Computed values

formula; space group; system; method; lattice thermal conductivity along c at 300 K by the Boltzmann equation in r2SCAN+U [W/(m K)]
Zn2Mo3O8; P63mc; temperature: 300; r2SCAN+U; 7.07